Within HSE06@PBE, Ta2MoO8 (Cmm2, orthorhombic) is found to have a calculated band gap of 2.95 eV.
Within TASK, Sc6Zr3SO2 (C2/m, monoclinic) ([001]–[010] shear strain: +6.75%) is found to have a calculated band gap of 0.00 eV.
Hf4TiMo (Amm2, orthorhombic) (pressurized to 2 GPa) was studied in HSE12s, where its calculated band gap equals 0.00 eV.
KAlZr2O6 (Pmmm) was studied in HSE06@PBE, where its calculated band gap equals 3.80 eV.
Within r2SCANh, C5H10N2Te2 (C2/c, monoclinic) is found to have a calculated band gap of 2.12 eV.
TaCo8 (I4/mmm, tetragonal) (nonmagnetic calculation) was studied in r2SCAN, where its calculated band gap equals 0.00 eV.
Within LDA, ZrMo2SnSe8 (P2/m, monoclinic) (pressurized to 1 GPa) is found to have a calculated band gap of 0.00 eV.
Within sX-LDA, Au2ScInS4 (P2221) is found to have a calculated band gap of 2.05 eV.
Ba2SrCaP2O (Cmcm) was studied in HSE06, where its calculated band gap equals 1.24 eV.
HfPt2Se5Te (P3m1, trigonal) was studied in HSE12s+SOC, where its calculated band gap equals 0.00 eV.
LaNd2SnO (P4/mmm, tetragonal) was studied in LDA+U, where its calculated band gap equals 0.00 eV.
Hf3O5 (C2/c, monoclinic) (in the unit cell of Ti3O5) was studied in HSE06, where its calculated band gap equals 0.00 eV.